Simulation summary

formula, space group, case, method, remark, ionization potential [eV]
Sr2ZnNBi, P21/m, "(010) surface, 6.3 Å film", r²SCAN+D3(BJ)-ATM, doubtful, 3.7
Pb2PdCl6, P21/c, "(001) surface, 4.0 Å film", HISS+SOC, -, 8.1
orthorhombic Sr2MgSb2 (110) surface, #36, 9.2 Å film, GGA-PBEsol, -, 3.1
GaSF, -, freestanding sheet, r²SCAN, -, 8.8
rhombohedral CdZn4Se2Te3 (11-20) surface, #160, 8.4 Å film, GGA-PBEsol, -, 5.4
monoclinic SrAuBiSe3 (110) surface, #11, 10.8 Å film, r²SCAN, -, 4.9
rhombohedral Sn3S4Se2, #146, "freestanding sheet, 3 layers", HISS, doubtful, 6.8
trigonal Ga4NP2Sb (11-20) surface, #156, 9.5 Å film, r²SCAN+D3(BJ)-ATM, -, 4.8